Calculated properties

[WC] AuSrBaSb (space group F4̄3m, no. 216): mean electron effective mass = 0.15 electron masses
[r2SCAN] Sr2SH2 (space group I4/mmm): mean electron effective mass = 0.50 electron masses
[HISS] AuAg (space group R-3m): density of states within about 0.2 eV of the Fermi level = 0.225 states/eV per atom, mean Fermi velocity = 16.29 10⁵ m/s
[GW (G₀W₀@r2SCAN)] ZnCaP (space group C2/m, no. 12): theoretical band gap = 1.34 eV
[r2SCAN] SnAgZnBaGe (space group Imm2, no. 44) (remark: without LO-TO splitting): highest zone-center phonon frequency = 176 cm⁻¹
[HSE06+D3(BJ)] Ga₂In₂S₃Se (space group R3m, no. 160): mean electron effective mass = 0.17 electron masses
[MACE-MPA-0 (machine-learned potential)] TiAu2 (space group I4/mmm), +2.4% biaxial strain in the (100) plane: energy relative to the unstrained cell = 10.56 meV/atom, mean in-plane stress, positive in tension = 3.702 GPa
[SevenNet-0 (machine-learned potential)] Sr2CuO3 (space group Immm), -1.2% biaxial strain in the (001) plane (remark: without LO-TO splitting): highest zone-center phonon frequency = 505 cm⁻¹